Calculated properties

Ta₃O₇F (space group Cmm2, orthorhombic) was studied in PBEsol, where its volumetric mass density equals 8.45 g cm⁻³.